First-principles data

PdNiAuIn<sub>2</sub> [P3m1], (11-20) facet, 4.3 Å slab
functional: r²SCAN+rVV10
surface energy: 1.24 J/m2

AuCu<sub>3</sub>Al<sub>2</sub> [I4<sub>1</sub>/amd], (001) facet, 23.0 Å slab
functional: DFT-PBEsol
surface energy: 1.82 J/m2